Computed values

We ran PBE+D3(BJ) on S2Se2SnTa (space group P2/m) (m/n superlattice, m = 2, n = 2) and found that its mean interatomic distance between selenium and its 3 nearest neighbouring atoms is 2.679 Å and its mean interatomic distance between sulfur and its 3 nearest neighbouring atoms is 2.560 Å.